Calculated properties

[ωB97M-V//ωB97X-D3(BJ)] the gas-phase reaction Hf(CH3O)3Cp + cyclo[NHSiH2NHSiH2] → Hf(cyclo[NSiH2NHSiH2])(CH3O)2Cp + CH3OH, second reactant: a molecular model of a silazane ring of two Si; surface modeled: silicon nitride (remark: not checked against measurements; a structure keeps a stray imaginary mode): heat of reaction ΔH at 298 K = 34.4 kJ mol⁻¹, ΔG of reaction at 100 °C and 1 bar = 40.1 kJ mol⁻¹, ΔG of reaction at 200 °C and 1 bar = 41.8 kJ mol⁻¹, ΔG of reaction at 300 °C and 1 bar = 43.6 kJ mol⁻¹, ΔG of reaction at 400 °C and 1 bar = 45.3 kJ mol⁻¹